compound, system, method, remark, result
gas-phase ligand exchange Ir(hfac)(CO)2 + Si2H6 → IrH(CO)2 + CF3C(O)CHC(CF3)OSiH2SiH3, hfac: hexafluoroacetylacetonate, ωB97X-D3(BJ), -, "singlet TS entropy with respect to the isolated reactants (step 1 of 2, 298 K, 1 bar) -159.1 J/(mol K); ΔZPVE (TS minus isolated reactants, singlet PES, step 1 of 2) 1.1 kJ/mol"
gas-phase reaction CoCp2 + Si(OCH3)(OSiH3)3 → Co(CH3O)Cp + Si(OSiH3)3(cyclo[CHCHCHCHCH]), second reactant: a molecular model of a methoxy group; surface modeled: silica, ωB97X-D3(BJ), "another of the model's groups binds in the highest saddle, which may lie too low; spin-contaminated", "transition-state entropy at 298 K and 1 bar (relative to the separated reactants, doublet path, step 2 of 2) -251.6 J/(mol K); zero-point contribution to the transition-state enthalpy (relative to the separated reactants, doublet path, step 2 of 2) 8.3 kJ/mol"
gas-phase ligand exchange Ni(EtCp)2 + Al(CH3)3 → Ni(EtCp)(CH3) + Al(EtCp)(CH3)2, -, ωB97X-D3(BJ), -, "entropy of the transition state of step 1 in the 2-step triplet path relative to the isolated reactants at 298 K and 1 bar -199.6 J/(mol K); zero-point vibrational energy contribution to the TS enthalpy for step 1 of 2 relative to the separated reactants, triplet path 5.7 kJ/mol"
gas-phase ligand exchange Ni(acac)2 + AlH(CH3)2 → NiH(acac) + Al(acac)(CH3)2, acac: acetylacetonate, ωB97X-D3(BJ), a ground state's spin is unsure, "entropy of the transition state of step 2 in the 2-step triplet path relative to the isolated reactants at 298 K and 1 bar -209.3 J/(mol K); zero-point vibrational energy contribution to the TS enthalpy for step 2 of 2 relative to the separated reactants, triplet path 10.8 kJ/mol"
gas-phase ligand exchange MoO2I2 + Al(N(CH3)2)3 → MoO2(N(CH3)2)I + Al(N(CH3)2)2I, -, ωB97X-D3(BJ), -, "singlet TS entropy with respect to the isolated reactants (step 1 of 2, 298 K, 1 bar) -214.5 J/(mol K); ΔZPVE (TS minus isolated reactants, singlet PES, step 1 of 2) 9.5 kJ/mol"
gas-phase ligand exchange Pt(acac)2 + BCl₃ → Pt(acac)Cl + BCl₂OC(CH₃)(CHC(CH₃)(O)), acac: acetylacetonate, ωB97X-D3(BJ), -, "singlet TS entropy with respect to the isolated reactants (step 1 of 2, 298 K, 1 bar) -171.7 J/(mol K); ΔZPVE (TS minus isolated reactants, singlet PES, step 1 of 2) 2.2 kJ/mol"
gas-phase reaction Ru(C2H5)Cp(CO)2 + Si(NH2)4 → Ru(C2H5)(NH2)(CO)2 + Si(NH2)3(cyclo[CHCHCHCHCH]), second reactant: a molecular model of an amino group; surface modeled: silicon nitride, ωB97X-D3(BJ), "another of the model's groups binds in the highest saddle, which may lie too low", "singlet TS entropy with respect to the isolated reactants (step 1 of 2, 298 K, 1 bar) -219.3 J/(mol K); ΔZPVE (TS minus isolated reactants, singlet PES, step 1 of 2) 14.4 kJ/mol"
gas-phase formation of WOClF₃ and BCl₂F from WOF₄ and BCl₃ via ligand exchange, -, ωB97X-D3(BJ), -, "singlet TS entropy with respect to the isolated reactants (step 2 of 2, 298 K, 1 bar) -162.2 J/(mol K); ΔZPVE (TS minus isolated reactants, singlet PES, step 2 of 2) 2.5 kJ/mol"